First-principles data

Ga2Fe3Re3 (Pmmm, no. 47) by optPBE-vdW => electronic density of states near the Fermi level (within about 0.4 eV) 0.946 states/eV per atom, spin polarisation of the electronic states near the Fermi level -15.27 %, largest atomic spin magnetic moment 2.390 Bohr magnetons
Ni8Co4Y (C2/m, no. 12), neutral V(Ni) (14-fold site), calculated in a cell of 26 atoms by hybrid DFT (HSE06) => electronic density of states near the Fermi level (within about 0.4 eV) 0.261 states/eV per atom, spin polarisation of the electronic states near the Fermi level -12.95 %, total spin moment per cell 27.38 Bohr magnetons, largest atomic spin magnetic moment 2.171 Bohr magnetons
Y2Sc3SiTe5 (C2/m) by r2SCAN+SOC => electronic density of states near the Fermi level (within about 0.4 eV) 0.297 states/eV per atom
Zn2Cu9Zr (C2/m, no. 12), neutral Zn(Cu) (site 3 of 3), calculated in a cell of 36 atoms by DFT-PBEsol => electronic density of states near the Fermi level (within about 0.4 eV) 0.471 states/eV per atom
TaSi2 (P3112, no. 151), Ga(Ta), sublattice concentration 1/9 by DFT (LDA) (remark: doubtful: the average over energy may be far from the value at the Fermi level itself, and can even change the other way) => electronic density of states near the Fermi level (within about 0.4 eV) 0.297 states/eV per atom
AgPd2RhMg4 (R-3m, no. 166), neutral V(Rh), calculated in a cell of 32 atoms by hybrid DFT (HSE06) => electronic density of states near the Fermi level (within about 0.4 eV) 0.317 states/eV per atom
Mn3N2 (P4/mmm), Zn substituting for Mn (5-fold site), 1 in 24 by DFT (r2SCAN) => electronic density of states near the Fermi level (within about 0.4 eV) 0.290 states/eV per atom, spin polarisation of the electronic states near the Fermi level 0.87 %, total spin moment per cell 4.346 Bohr magnetons, largest atomic spin magnetic moment 3.604 Bohr magnetons
GaAu3Sr2 (Pmm2, no. 25), Zn(Ga), sublattice concentration 1/4 by DFT (LDA) => electronic density of states near the Fermi level (within about 0.4 eV) 0.501 states/eV per atom
TiIrSi (P31m), neutral Ti vacancy, 27-atom cell by DFT (r2SCAN) (remark: doubtful: the average over energy may be far from the value at the Fermi level itself, and can even change the other way) => electronic density of states near the Fermi level (within about 0.4 eV) 0.514 states/eV per atom
GaMg2Ba2 (P-1, no. 2), Cd(Ga), sublattice concentration 1/6 by hybrid DFT (HSE06) => electronic density of states near the Fermi level (within about 0.4 eV) 0.580 states/eV per atom
Ga2Ag3Au8 (Cmmm, no. 65) by DFT (r2SCAN) => electronic density of states near the Fermi level (within about 0.4 eV) 0.294 states/eV per atom
TaCaGe (P4/nmm, no. 129), neutral C(i), calculated in a cell of 24 atoms by DFT-PBEsol => electronic density of states near the Fermi level (within about 0.4 eV) 0.309 states/eV per atom
Ga3In3AsSb5 (Cm, no. 8), neutral Ga(i), calculated in a cell of 36 atoms by optB88-vdW => electronic density of states near the Fermi level (within about 0.4 eV) 0.135 states/eV per atom
ScPd8 (C2/m) by HSE12s => electronic density of states near the Fermi level (within about 0.4 eV) 0.691 states/eV per atom
IrV3Zr2 (R-3m, no. 166) by WC (remark: doubtful: the average over energy may be far from the value at the Fermi level itself, and can even change the other way) => electronic density of states near the Fermi level (within about 0.4 eV) 0.904 states/eV per atom
WMo5Ge6Si6 (Amm2, no. 38) by DFT-PBEsol => electronic density of states near the Fermi level (within about 0.4 eV) 0.182 states/eV per atom, mixing enthalpy with respect to Fmm2 WGeSi and Fmm2 MoGeSi -0.878 meV/atom
Ta3W3Mo (R3m), V substituting for Mo, 1 in 4 by hybrid DFT (HSE06) => electronic density of states near the Fermi level (within about 0.4 eV) 0.574 states/eV per atom
Ni7Ge (P-6m2, no. 187), Co(Ni) (site 1 of 3), 7.14% Co-doped by SCAN+rVV10 => electronic density of states near the Fermi level (within about 0.4 eV) 0.916 states/eV per atom, spin polarisation of the electronic states near the Fermi level -57.05 %, total spin moment per cell 8.97 Bohr magnetons, largest atomic spin magnetic moment 2.078 Bohr magnetons
CuIr2Ta (P4/mmm, no. 123), Hf(Ta), sublattice concentration 1/8 by hybrid DFT (HSE06) => electronic density of states near the Fermi level (within about 0.4 eV) 0.137 states/eV per atom
skutterudite RhP3 by DFT-PBEsol => electronic density of states near the Fermi level (within about 0.4 eV) 0.132 states/eV per atom
Zr2HfScN4 (P2/m, no. 10) by BEEF-vdW => electronic density of states near the Fermi level (within about 0.4 eV) 0.289 states/eV per atom
Nb2Ti4CN5 (C2/m, no. 12) by DFT (r2SCAN) => electronic density of states near the Fermi level (within about 0.4 eV) 0.400 states/eV per atom
In4Pt3 (R-3m, no. 166), Ga(In) (7-fold site), sublattice concentration 1/16 by r2SCAN+SOC => electronic density of states near the Fermi level (within about 0.4 eV) 0.391 states/eV per atom
Ga2Ca4N (I41/amd, no. 141) by DFT (r2SCAN) => electronic density of states near the Fermi level (within about 0.4 eV) 0.347 states/eV per atom, Voigt–Reuss–Hill shear modulus 34.79 GPa, aggregate Young's modulus Y (VRH) 84.64 GPa, elastic stiffness constant C11 102.0 GPa, elastic stiffness constant C12 29.99 GPa, elastic stiffness constant C13 27.80 GPa